Formula; Symmetry; System; Theory; Result
GeTaCSn; P3m1; -; GGA-PBEsol; V/N 18.4 A^3/atom
AgLiGeO3; Pmm2; +1% uniaxial strain along [001]; vdW-DF-cx; calculated energy gap 0.62 eV